Simulation summary

Experiment gives undoped BaO3Sn (perovskite, Pm-3m) a band gap of 3.2 eV. B3LYP gives a Rh-on-Sn substitution in cubic perovskite BaO3Sn (substituted fraction x = 1/8) a calculated maximum bandgap in the neighbourhood of the Fermi energy of 1.336 eV, a calculated energy gap between occupied and unoccupied states of 0.000 eV, a net spin magnetisation per cell of 1 μB and a maximum site-projected spin moment of 0.587 μB.
HSE06 hybrid DFT predicts that Ge substituting for Al in YIrAl4Si2 (P4/mmm) (1 in 16) (remark: doubtful: it includes the strain energy of another functional's geometry) has a substitution energy E_sub of 1.02 eV.
DFT (PBEsol) predicts that Cs2MnI6 (Fm-3m) has a calculated energy band gap of 0.00 eV.
r2SCAN meta-GGA predicts that SrMo15 (Cmmm) (middle pair) has a DOS within ~0.4 eV of E_F of 0.643 states/eV per atom.
DFT (PBEsol) predicts that IrO7Y3 (Cmcm, No. 63) has an E_f of -2.75 eV per atom.
HSE06 hybrid DFT gives C2HfSi (P-4m2, No. 115) a calculated maximum bandgap in the neighbourhood of the Fermi energy of 0.505 eV and a calculated energy gap between occupied and unoccupied states of 0.505 eV.
r2SCAN meta-GGA gives a Hf-on-Sc substitution in Ga5RuSc (P4/mmm, No. 123) (substituted fraction x = 1/4) an a of 4.201 Å, a lattice constant c of 6.668 Å, a ⟨d_NN⟩ (dopant site, 14-fold coordination) of 2.974 Å and a relative variation of the volume per atom of -0.288 %.
optPBE-vdW predicts that Sc4As3Te (P63/mmc) (remark: doubtful: it includes the strain energy of another functional's geometry) has an E_f of -1.40 eV per atom.
DFT (PBEsol) gives As4La5P2Y (C2/m, No. 12) a cell volume per atom of 27.1 Å^3/atom.
HISS gives the (100) surface of Rh3GeBi2 (Cmc21) (17.4 Å film) a DOS within ~0.2 eV of E_F of 0.437 states/eV per atom.
HSE06 hybrid DFT predicts that the (10-11) surface plane of F6Mg2Sr (P-31m, No. 162) (13.6 Å thick layer) has an ionization energy of 9.62 eV.
HSE06 hybrid DFT gives a neutral Se-on-Te antisite in GeSeSnTe (Pm, No. 6) (32-atom host supercell) a calculated maximum bandgap in the neighbourhood of the Fermi energy of 0.212 eV and a calculated energy gap between occupied and unoccupied states of 0.212 eV.
vdW-DF3-opt2 predicts that a neutral Ni vacancy (site 1 of 3) in MoNi7 (P-6m2) (24-atom cell, Mo-rich) (remark: doubtful: it includes the strain energy of another functional's geometry) has a formation enthalpy of 1.41 eV.
LAK predicts that a neutral In-on-Ta antisite in BaInO5Ta (C2/c, No. 15) (32-atom host supercell) has a net spin magnetisation per cell of 2 μB and a maximum site-projected spin moment of 0.607 μB.
DFT (PBEsol) predicts that the neutral In vacancy (6-fold site) in CaIn4Mg6 (P-6m2, No. 187) (33-atom host supercell) has a DOS within ~0.4 eV of E_F of 0.380 states/eV per atom.
MACE-MPA-0 (machine-learned potential) gives Cd2HgPbSe4 (I-42m, No. 121) an E_f of -0.45 eV per atom.
evGW0@r2SCAN predicts that Mg2Ge3O8 (C2/m) has a calculated energy band gap of 6.45 eV.
r2SCAN meta-GGA predicts that the (110) surface of TiVFeCo (F-43m) (6.1 Å film) (remark: doubtful) has a mean nearest-neighbour distance of 2.459 Å, a geometric slab thickness excluding atomic radii of 4.361 Å and a shortest nearest-neighbor distance of 2.402 Å.
r2SCAN+rVV10 predicts that a Ga-on-Al substitution in Al4Cu2Fe (I4/mmm, No. 139) (substituted fraction x = 1/20) has a substitution energy E_sub of 0.26 eV.
DFT (PBEsol) gives MgSeTe3Zn3 (Cm, No. 8) a harmonic average of the effective mass of holes over crystal directions of 0.252 m₀, a VRH shear modulus G of 19.74 GPa, a Young's modulus E in the Hill approximation of 52.10 GPa, a VRH Poisson's ratio of 0.320 and a longitudinal sound velocity v_l (polycrystalline) of 3.813 km/s.
DFT (PBEsol) predicts that the (010) surface of InGaAsSb (Cm) (4.3 Å film) has an electron affinity χ of 3.76 eV.
MACE-MPA-0 (machine-learned potential) gives a Se-on-P substitution (site 3 of 3) in Al7N4P3 (Cm, No. 8) (substituted fraction x = 1/6) a substitution energy E_sub of -0.15 eV.
DFT (PBEsol) gives the (010) surface plane of MoTi (Pmmn, No. 59) (4.4 Å thick layer) a surface energy of 2.52 J/m^2.
r2SCAN+D3(BJ)-ATM predicts that a neutral Pd vacancy in PdCuGaO4 (Imma) (28-atom cell) has a net spin magnetisation per cell of 4 μB and a maximum site-projected spin moment of 0.633 μB.